First-principles data

Task: estimate the r²SCAN+rVV10 result for one Ag atom on a free-standing octahedral (1T) SnS2 monolayer missing one S atom from the upper face and a nearest S atom from the lower face (at the first-order saddle point of the penetration path).
Answer: deformation energy, E_def, of the 2D sheet 1.87 eV

Q: What does rev-vdW-DF2 give for one magnesium atom on an unsupported 1H-NbS2 monolayer with a pair of sulfur vacancies stacked directly above one another in the two faces (at the first-order saddle point of the penetration path)?
A: The deformation energy, E_def, of the 2D sheet is 2.30 eV.

Q: What does rev-vdW-DF2 give for one Sr atom on free-standing pristine monolayer 1H-NbS2 (at the transition state for passing through)?
A: The deformation energy, E_def, of the 2D sheet is 6.18 eV.

Task: estimate the r²SCAN+rVV10 result for single K atom on free-standing monolayer 1H-WS2 with a single W vacancy (at the first-order saddle point of the penetration path).
Answer: deformation energy, E_def, of the 2D sheet 2.44 eV

Task: estimate the r²SCAN+rVV10 result for one Ru atom on defect-free freestanding single-layer 1T-HfS2 (at the first-order saddle point of the penetration path).
Answer: deformation energy, E_def, of the 2D sheet 3.48 eV

Task: estimate the r²SCAN+rVV10 result for one Au atom on free-standing monolayer h-BN with a single N vacancy (at the transition state for passing through).
Answer: deformation energy, E_def, of the 2D sheet 5.10 eV

Q: What does r²SCAN+rVV10 give for lone gallium atom on a free-standing one-layer GaS membrane with one missing S atom in the top face (at the first-order saddle point of the penetration path)?
A: The deformation energy, E_def, of the 2D sheet is 4.18 eV.

Q: What does r²SCAN+rVV10 give for one Co atom on free-standing monolayer 1T-PtS2 with one S vacancy in the upper face (at the transition state for passing through)?
A: The deformation energy, E_def, of the 2D sheet is 2.42 eV.